{"compound": "AlAsO4", "space_group": "P21", "system": "(100) surface, 8.9 Å film", "method": "DFT (PBEsol)", "remark": "doubtful: a missing or small moment may come from starting with too little spin, or none", "workfunction [eV]": 7.4}
{"compound": "TaWCr2", "space_group": "Fm-3m", "method": "DFT (PBEsol)", "remark": "without LO-TO splitting", "highest phonon wavenumber at q = 0 (without LO–TO splitting) [cm-1]": 290}
{"compound": "LaPd2Ga (11-20) surface", "space_group": "P6_3/mmc", "system": "t_film = 11.0 Å", "method": "DFT (PBEsol)", "DOS within ~0.2 eV of E_F [states/eV per atom]": 0.530}
{"compound": "Ba2CdAsBi (100) surface", "space_group": "Cmc2_1", "system": "t_film = 7.1 Å", "method": "DFT (PBEsol)", "calculated minimum direct band gap [eV]": 0.244}
{"compound": "TiPt2Al4 (11-20) surface", "space_group": "R-3m", "system": "t_film = 10.7 Å", "method": "DFT (PBEsol)", "surface formation energy [J/m²]": 1.6}
{"compound": "CaV2O5", "space_group": "Pmmn", "method": "DD-RSH-CAM", "calculated energy gap between occupied and unoccupied states [eV]": 4.931, "largest on-site spin moment [Bohr magnetons]": 0.823}
{"compound": "InGaN2", "space_group": "Cc", "system": "Al substituting for In (site 1 of 2), 1 in 12", "method": "r2SCAN meta-GGA", "unit cell dimension a [Å]": 6.717, "length of lattice vector b [Å]": 11.57, "c [Å]": 5.402, "avg. dopant–NN distance (4 neighbors) [Å]": 1.931, "volume change per atom [%]": -1.637}
{"compound": "YAgSe2 (11-20) surface", "space_group": "P-3m1", "system": "t_film = 12.1 Å", "method": "optB86b-vdW", "ionization energy [eV]": 5.5}
{"compound": "perovskite LaTiO3 (100) surface", "space_group": "Pnma", "system": "t_film = 8.4 Å", "method": "DFT (PBEsol)", "remark": "doubtful: this method may have relaxed the cell to another structure than the given one", "workfunction [eV]": 2.7}
{"compound": "LiYB4H16", "space_group": "P-42m", "system": "neutral B vacancy, 44-atom cell", "method": "r2SCAN+rVV10", "net μ_spin per cell [Bohr magnetons]": 1, "largest on-site spin moment [Bohr magnetons]": 0.362}
{"compound": "In2Ga2Al3P7", "space_group": "R3m", "system": "neutral P-site vacancy (VP) (site 4 of 7), supercell of 42 atoms", "method": "DFT-LDA", "remark": "doubtful", "net μ_spin per cell [Bohr magnetons]": 0.000, "largest on-site spin moment [Bohr magnetons]": 0.000}
{"compound": "CaFeNiAs2", "system": "thin (100)-oriented layer, ~8 Å thick, outermost As replaced by Bi", "method": "PBEsol+DMFT", "largest persistent d-electron local moment in the paramagnet [Bohr magnetons]": 2.143, "highest instantaneous on-site magnetic moment of the d electrons [Bohr magnetons]": 2.435}
{"compound": "PdCu", "space_group": "R-3m", "system": "neutral C in an interstitial position (C(i)), supercell of 32 atoms, under palladium-rich conditions", "method": "r2SCAN meta-GGA", "remark": "doubtful", "energy of formation [eV]": 1.7}
{"compound": "HfTiPdCu (110) surface", "space_group": "P4mm", "system": "t_film = 4.5 Å", "method": "DFT (PBEsol)", "surface formation energy [J/m²]": 1.9}
{"compound": "In4GaTe5 (010) surface", "space_group": "Immm", "system": "t_film = 6.1 Å", "method": "HSE12s", "calculated energy gap [eV]": 0.0}
{"compound": "Co8Al3Si5", "space_group": "P1", "method": "PET-OMat-S (machine-learned potential)", "bulk modulus [GPa]": 194}
{"compound": "Pd3Ag2Sn", "space_group": "P2/m", "method": "PET-OMat-S (machine-learned potential)", "bulk modulus [GPa]": 121}
{"compound": "NiAl6 (11-20) surface", "space_group": "R-3", "system": "t_film = 11.0 Å", "method": "r2SCAN meta-GGA", "calculated energy gap [eV]": 0.0}
{"compound": "Ti2NbAl9", "space_group": "Immm", "method": "HSE06 hybrid DFT", "remark": "doubtful: it includes the strain energy of another functional's geometry", "ΔE_f [eV atom⁻¹]": -0.5}
{"compound": "WPd2Ag", "space_group": "P4/mmm", "system": "Ag-site Au (AuAg), Au doping level: 12.5%", "method": "DFT (PBEsol)", "DOS within ~0.4 eV of E_F [states/eV per atom]": 0.539}
{"compound": "Pd6Cu2Ge (10-10) surface", "space_group": "P-62m", "system": "t_film = 12.5 Å", "method": "WC", "workfunction [eV]": 4.8}
{"compound": "RbVN2", "space_group": "Fd-3m", "method": "PBE0", "calculated largest E_g near the Fermi energy [eV]": 1.927, "calculated energy gap between occupied and unoccupied states [eV]": 1.927}
{"compound": "Cd2SSe", "space_group": "Pmmn", "system": "(100) surface, 3.9 Å film", "method": "N12-SX", "remark": "doubtful: this k-mesh is coarse for a metal", "ionization energy [eV]": 5.7}
{"compound": "Ga3Al5P8", "space_group": "R3m", "system": "Pb substituting for Ga (site 1 of 3), 1 in 9", "method": "r2SCAN meta-GGA", "unit cell dimension a [Å]": 3.890, "c [Å]": 76.27, "avg. dopant–NN distance (4 neighbors) [Å]": 2.667, "volume change per atom [%]": 1.804}